{"compound": "clean In2O3(111) (bixbyite, space group Ia-3)", "system": "F atom (in F5W; bonded to W, and to In of the surface; one of 2 alike) of reacted WF6 (split into F5W (on In and O) and F (on In)), coverage 0.56 per nm²", "method": "r2SCAN+rVV10", "remark": "other products may be lower", "length of the F–W bond [Å]": 1.95, "fluorine–indium bond distance to the surface [Å]": 2.30, "z − z(top heavy atom of the adsorbate-free surface) [Å]": 1.0}